| crystal | space group | theory | calculated VBM–CBM gap [eV] |
|---|---|---|---|
| YTaGe | P4/nmm, No. 129 | r²SCAN+rVV10 | 0.00 |